| compound | symmetry | theory | remark | formation enthalpy [eV/atom] | observed |
|---|---|---|---|---|---|
| CaIrPtO6 | P312 | r²SCAN | - | -1.31 | - |
| Cd3HgZn2Te3Se3 | Cm | PET-OMat-S (machine-learned potential) | - | -0.48 | - |
| AuAg4 | Immm | PBEsol | - | -0.03 | - |
| Ge5SSe2Te2 | R3m | r²SCAN | doubtful: it relaxed to a cell whose proportions differ from the given one's by over 8% | -0.10 | - |
| Mg2Hg2SSe3 | P3m1 | PET-OMat-S+D3(BJ) (machine-learned potential) | - | -0.71 | - |
| YPtInAl4 | P4/mmm | SevenNet-l3i5 (machine-learned potential) | - | -0.60 | - |
| CuZnVO4 | Cmcm | PBEsol | - | -1.69 | - |
| CaY2Cu2Au | I4mm | r²SCAN | - | -0.41 | - |
| Zr2SSeTe2 | Imm2 | r²SCAN | - | -1.18 | - |
| Na3SbS2Se2 | Fmm2 | r2SCAN+rVV10 | - | -0.94 | - |
| InGeSbSe4 | R3m | r²SCAN | doubtful: it includes the strain energy of another functional's geometry | -0.36 | - |
| TiNbSb | I4mm | r²SCAN | - | -0.38 | - |
| indium monotelluride | Pnnm | r²SCAN | doubtful: it relaxed to a cell whose proportions differ from the given one's by over 8% | -0.41 | InTe (I4/mcm): formation enthalpy = -17.2 kcal/mol (298 K) |
| Zr4As3PTe2Se2 | P1 | MACE-MPA-0 (machine-learned potential) | - | -0.94 | - |
| MgInGa4S8 | F-43m | HSE06 | - | -0.73 | - |
| In2AlN2As | P3m1 | r2SCAN+SOC | - | -0.27 | - |
| HfPtSi | F-43m | PET-MAD-S 1.6+D3(BJ) (machine-learned potential) | - | -1.08 | - |
| LaYAgZn | F-43m | AM05 | - | -0.22 | - |
| Mg4RhAg | P4/mmm | SCAN+rVV10 | - | -0.36 | - |
| niobium oxide arsenate | P4/n | LDA | doubtful: it includes the strain energy of another functional's geometry | -2.26 | - |
| Cd3HgSSeTe2 | Amm2 | PET-OMAD-S (machine-learned potential) | - | -0.38 | - |
| CuZnAlSe3 | Cm | PET-OMat-S+D3(BJ) (machine-learned potential) | - | -0.59 | - |
| Sn2Ge2STe2Se | Pm | rev-vdW-DF2 | - | -0.31 | - |
| RuCu7 | Fm-3m | r²SCAN | - | 0.15 | - |